RPBE on rescaled r²SCAN geometries predicts that one N atom captured by the Al monovacancy in Al1 Os1 in No. 221 (remark: not checked against measurements; the lone vacancy reconstructs, with one Os atom moved from its own site to a site of Al) has a log₁₀ c$_v$ for 50% N trapping at 100 °C (c$_v$ in vacancies per host atom) of -11.1, a log₁₀ c$_v$ for 50% N trapping at 400 °C (c$_v$ in vacancies per host atom) of -6.3 and a log₁₀ c$_v$ for 50% N trapping at 800 °C (c$_v$ in vacancies per host atom) of -4.0.

r²SCAN+rVV10 on rescaled r²SCAN geometries predicts that one N atom captured by the Si monovacancy in Rh1 Si1 in No. 62 (remark: not checked against measurements) has a log₁₀ c$_v$ for 50% N trapping at 100 °C (c$_v$ in vacancies per host atom) of -17.2, a log₁₀ c$_v$ for 50% N trapping at 400 °C (c$_v$ in vacancies per host atom) of -9.9 and a log₁₀ c$_v$ for 50% N trapping at 800 °C (c$_v$ in vacancies per host atom) of -6.5.

PBEsol on rescaled r²SCAN geometries predicts that one N atom captured by the Ni monovacancy in Ni3 Si1 in No. 221 (remark: not checked against measurements) has a log₁₀ c$_v$ for 50% N trapping at 100 °C (c$_v$ in vacancies per host atom) of -12.5, a log₁₀ c$_v$ for 50% N trapping at 400 °C (c$_v$ in vacancies per host atom) of -7.4 and a log₁₀ c$_v$ for 50% N trapping at 800 °C (c$_v$ in vacancies per host atom) of -5.0.

r²SCAN+rVV10 on rescaled r²SCAN geometries predicts that one N atom captured by the Sc monovacancy in Al3 Sc1 in No. 221 (remark: not checked against measurements) has a log₁₀ c$_v$ for 50% N trapping at 100 °C (c$_v$ in vacancies per host atom) of -4.5, a log₁₀ c$_v$ for 50% N trapping at 400 °C (c$_v$ in vacancies per host atom) of -2.9 and a log₁₀ c$_v$ for 50% N trapping at 800 °C (c$_v$ in vacancies per host atom) of -2.1.